First-principles data

We ran DFT-HSE06 on La3BiThO4Te (space group Pm) and found that its net moment is 0.00 μB/atom.

When Zr10Rh9CuSn2Bi8 (space group P-4) is calculated with DFT-r2SCAN, the net moment is 0.00 μB/atom.

When the calcium iron nitride Ca3FeN3 (space group P6_3/m) is calculated with DFT-r2SCAN, the net moment is 0.00 μB/atom.

When the scandium gold antimonide Sc2Au3Sb3 (space group Imm2) is calculated with DFT-r2SCAN, the net moment is 0.00 μB/atom.

We ran DFT-r2SCAN on the magnesium platinum germanide MgPtGe (space group F-43m) and found that its net moment is 0.00 μB/atom.

When the lithium beryllium antimonide LiBeSb (space group F-43m) is calculated with DFT-r2SCAN, the net moment is 0.00 μB/atom.

When LiBaAgSiTe4 (space group I-4) is calculated with HSE06+D3, the net moment is 0.00 μB/atom.

When Cs2Ni2(SeO4)3 (space group P2_13) is calculated with r2SCAN+U, the net moment is 0.00 μB/atom.

We ran DFT-r2SCAN on half-Heusler ScPtBi and found that its net moment is 0.00 μB/atom.

When Li2In3Sn3 (space group Imm2) is calculated with DFT-r2SCAN, the net moment is 0.00 μB/atom.

When the copper titanium sulfide Cu4Ti11S24 (space group R-3) is calculated with DFT-r2SCAN, the net moment is 0.00 μB/atom.

We ran DFT-r2SCAN on the cadmium chromium telluride CdCr2Te4 (space group Fd-3m) and found that its net moment is 0.86 μB/atom.

When 2H-WS2 is calculated with r2SCAN+rVV10, the net moment is 0.00 μB/atom.

When ScSbTe3 (space group Pnma) is calculated with r2SCAN+rVV10, the net moment is 0.00 μB/atom.

When BaLa2S2F4 (space group I4/mmm) is calculated with DFT-r2SCAN, the net moment is 0.00 μB/atom.

When K2(NO3)(N3) (space group Pmc2_1) is calculated with r2SCAN+rVV10, the net moment is 0.00 μB/atom.

When PbAs2O6 (space group P-31m) is calculated with r2SCAN+rVV10, the net moment is 0.00 μB/atom.

When GeS (space group C2/m) is calculated with r2SCAN+D4, the net moment is 0.00 μB/atom.

When GaAl2C (space group P3m1) is calculated with DFT-PBEsol, the net moment is 0.00 μB/atom.

We ran DFT-r2SCAN on Mg4Pt7Ga6 (space group Im-3m) and found that its net moment is 0.00 μB/atom.

When Ge6W8Mo3As6Te5Se2S15 (space group P3) is calculated with r2SCAN+rVV10, the net moment is 0.00 μB/atom.

We ran DFT-r2SCAN on the neodymium zinc silicide NdZn2Si2 (space group I4/mmm) (remark: 4f moments left out) and found that its net moment is 0.00 μB/atom.

We ran DFT-r2SCAN on Ag2AuGe2Si3P6 (space group Cm) and found that its net moment is 0.00 μB/atom.

When tetragonal Zn3P2 is calculated with DFT-HSE06, the net moment is 0.00 μB/atom.